crystal, symmetry, method, volume [Å³ per atom]
Ca4Sn3O10, "I4/mmm, No. 139", DFT (r2SCAN), 13.3